Task: estimate the r2SCAN result for the point defect Sb_Si in β-Si3N4 [P6_3/m, no. 176] (defect charge of +1).
Answer: q_Bader(N) averaged over 4 atoms 1.9 Å from the defect center -2.02 e, QTAIM charge of a single N atom 2.9 Å away from the defect centre -2.30 e, q_Bader(Si) averaged over 3 atoms 3.0 Å from the defect center 3.09 e, q_Bader(Si) averaged over 3 atoms 3.1 Å from the defect center 3.09 e, q_Bader(Si) averaged over 2 atoms 3.2 Å from the defect center 3.09 e and q_Bader(N) averaged over 3 atoms 3.3 Å from the defect center -2.31 e